Simulation summary

- CuAl2 (I4/mcm), cobalt substituting for copper (CoCu), chemical-potential range limited by precipitation of the pure elements or by vacancies forming spontaneously, without other compounds as competing phases: optB86b-vdW on r2SCAN geometries (remark: not checked against measurements) solution energy of Co under Cu-rich conditions, relative to bulk Co -0.73 eV, solution energy of Co under Al-rich conditions, relative to bulk Co -1.21 eV